DFT results

Formula  Case  Method  Remark  σ(E_f) over sites, q = 0 [eV]  σ(E_f) over sites, q = -2 [eV]
oxygen interstitial (O_i) in a-InGaZnO4 quenched at a rate of 270 K/ps  Fermi level at the conduction band minimum, against ½O2  HISS  a learned potential made the glass; not checked against measurements, and a related check on crystals missed  0.24  0.42